Simulation summary

crystal, space group, system, functional, maximum first-shell Te–neighbour separation r_max [Å], strain averaged over the two transverse directions [%]
BiYLa2Te2, Imm2, uniaxial strain ε = +1.2% along [001], r²SCAN, 3.298, -0.392